First-principles data

NiRh2Te4 (space group Cm) by MACE-MPA-0 (machine-learned potential) => shear modulus (Hill average) 30.49 GPa, Young's modulus (Hill average) 81.29 GPa, highest zone-centre vibration of the computed cell 176.8 cm⁻¹, energy of mixing from Rh3Te4 and Ni3Te4 in the C2/m structure -1.086 meV/atom
Zr3Ru2WSi3 (space group Amm2) by MACE-MPA-0 (machine-learned potential) => shear modulus (Hill average) 90.40 GPa, Young's modulus (Hill average) 234.2 GPa, highest zone-centre vibration of the computed cell 380.0 cm⁻¹
zinc-blende aluminum monophosphide (space group F-43m) by PET-OMat-S (machine-learned potential) => shear modulus (Hill average) 47.49 GPa, Young's modulus (Hill average) 119.4 GPa, elastic constant C11 125.7 GPa, elastic constant C12 60.13 GPa, elastic constant C44 60.89 GPa, Poisson's ratio (Hill average) 0.257
Ta2Nb2BC (space group P-3m1) by PET-OMAD-S (machine-learned potential) => shear modulus (Hill average) 80.66 GPa, Young's modulus (Hill average) 212.9 GPa, elastic constant C11 359.4 GPa, elastic constant C12 111.0 GPa, elastic constant C13 119.3 GPa, elastic constant C33 354.5 GPa
BaSrHfTiO6 (space group Pmmm) by SevenNet-0 (machine-learned potential) => shear modulus (Hill average) 95.36 GPa, Young's modulus (Hill average) 239.8 GPa, highest zone-centre vibration of the computed cell 757.8 cm⁻¹, Poisson's ratio (Hill average) 0.258, longitudinal speed of sound in a polycrystal 6.611 km/s, transverse speed of sound in a polycrystal 3.778 km/s
zinc-blende cadmium monoxide by SevenNet-0 (machine-learned potential) => shear modulus (Hill average) 17.99 GPa, Young's modulus (Hill average) 50.51 GPa, elastic constant C11 99.45 GPa, elastic constant C12 81.93 GPa, elastic constant C44 29.00 GPa, Poisson's ratio (Hill average) 0.404
PbCdSeTe (space group R3m) by DFT-PBE => shear modulus (Hill average) 18.71 GPa, Young's modulus (Hill average) 49.60 GPa, elastic constant C11 71.11 GPa, elastic constant C12 34.99 GPa, elastic constant C13 36.67 GPa
PbSbAsO6 (space group P-31c) by SevenNet-l3i5 (machine-learned potential) => shear modulus (Hill average) 45.17 GPa, Young's modulus (Hill average) 117.7 GPa, highest zone-centre vibration of the computed cell 678.8 cm⁻¹, Poisson's ratio (Hill average) 0.302, longitudinal speed of sound in a polycrystal 4.965 km/s, transverse speed of sound in a polycrystal 2.643 km/s